Simulation summary

Si-Cl cleavage reaction between the HF2⁻ anion and halogen-etched silicon in aqueous media (cluster model: Si(SiH3)3-Cl), with 3 extra explicit water molecules and 1 M etchant, via an associative route; LC-ωPBE-D3(BJ)/SMD//B3LYP-D4 (remark: this method missed its lab check); largest free energy barrier at 25 °C measured from the reactants or any preceding minimum 29.4 kJ mol⁻¹; base-10 logarithm of the per-bond Eyring rate in s⁻¹ at 25 °C and an etchant concentration of 1 mol L⁻¹ 7.6
N1 Zr1 (Fm-3m), under uniaxial strain perpendicular to (100), in-plane lattice parameters fixed; r²SCAN (remark: past the first instability in r2SCAN); normal stress σ along the in-plane [010] direction at the highest point of the stress-strain curve (σ > 0 in tension) 13.4 GPa; tension-positive in-plane direct stress at right angles to [010] at the highest stress reached 13.4 GPa; shortest Zr–N bond length at peak stress among bonds present in the unstrained crystal 2.29 Å; maximum Zr–N bond length at peak stress (bonds as defined in the unstrained crystal) 2.64 Å
a-InGaZnO (In:Ga:Zn = 3:1:2), Ga atom (bonded to 4 O; 3.31 Å from the defect) at an O vacancy holding one H (charge -1; as H on metal; the missing O was bonded to 1 In and 2 Zn; nearest metals Zn at 1.8 Å, In at 1.9 Å, Zn at 1.9 Å, In at 3.1 Å and Ga at 3.5 Å); HSE06 on r2SCAN geometries (remark: such values missed their lab check; a learned potential made the glass; it may ionize in a larger cell; metals trap two of the electrons, and in HSE06 such forms are almost never as stable as charge +1); gallium-71 quadrupolar coupling C_Q 19.7 MHz
La on Si's site near the interface of nitrided SiO2 on the polar faces of 4H-SiC, 2.9 Å into 4H-SiC from interface 1, Si face (0001) of 4H-SiC against nitrided SiO2; r²SCAN (remark: one site in one model; shallow levels aren't counted); thermodynamically stable charge state with EF at the 4H-SiC valence band maximum 1 e; defect charge state with the Fermi level at the conduction band edge of 4H-SiC -1 e
Hf1 O4 Si1 (I41/amd), (Al_{Si} + Si_{Hf}) complex, charge -2, spin 1/2, about C1 symmetry, nucleus: O with 1 Si at 1.59 Å and 1 Hf at 2.07 Å, 2.75 Å from the atom with the most spin; r2SCAN on HSE06 geometries (remark: in a test radical the isotropic part was over 25% off the all-electron value); ¹⁷O isotropic hyperfine coupling constant -58.1 MHz; ¹⁷O anisotropic HFCC A_aniso (A∥ = A_iso + 2A_aniso) -4.60 MHz
CHCCHCCHC adsorbed on the Rh (100) facet; rev-vdW-DF2 (remark: this method missed its lab check); formation energy relative to CH4(g) and H2(g) 5.54 eV
Al1 N1 (P63mc), interstitial C at the core of the pure screw threading dislocation with b = [0001], [0001] Burgers vector, [0001] line, energetically preferred core among those found, defect–defect distance along the line 10.0 Å; r²SCAN (remark: not checked against measurements); charge transition level ε(-1/-2) in the bulk, relative to the VBM 3.68 eV
reaction ScCp2* → Sc(cyclo[CCHCHCHCH])(Cp)* + H* on Sc/Si-terminated ScSi(010) (axes c < a < b); rev-vdW-DF2 (remark: this method missed its lab check); forward activation barrier from the adsorbed reactant 0.71 eV